Hg4SSeTe2 (space group P3m1) by PBE0 => calculated Eg (direct) 0.423 eV
rhombohedral Cd2PI (space group R3m, #160), -1.5% biaxial strain in the (0001) plane, other dimensions held by PBE+D3(BJ) => average nearest-neighbour interatomic distance 2.589 Å, minimum distance from Cd to its nearest neighbors 2.448 Å, longest Cd–neighbour distance in the first coordination sphere 2.489 Å
tetragonal Al4AuMn (space group I422, #97) by MACE-MPA-0 (machine-learned potential) => mean atomic volume 16.2 Å3/atom
orthorhombic Si4CGe3 (space group Amm2, #38), +1.5% uniaxial strain along [100] by GGA-PBEsol => cell parameter a 3.766 Å, lattice constant b 7.466 Å, cell parameter along the c axis 10.46 Å, crystallographic density Dx 3.867 g/cm^3, average nearest-neighbour interatomic distance 2.167 Å, minimum distance from Ge to its nearest neighbors 2.305 Å